Co$_{2}$FePtNi$_{2}$ [No. 99] was studied in MS1, where its density of states N(E) averaged over approximately E$_{F}$ ± 0.2 eV equals 0.786 states/eV per atom, its spin polarisation of the electronic states near the Fermi level equals -58.02 % and its largest atomic spin magnetic moment equals 2.891 Bohr magnetons.
Within DFT (PBEsol), Rh$_{2}$CoGe [No. 139] (cell parameters taken from Rh$_{2}$CoPb) is found to have a density of states N(E) averaged over approximately E$_{F}$ ± 0.2 eV of 1.215 states/eV per atom, an average electron speed at the Fermi level of 2.345 10⁵ m/s, a spin polarisation of the electronic states near the Fermi level of -55.51 % and a largest atomic spin magnetic moment of 1.890 Bohr magnetons.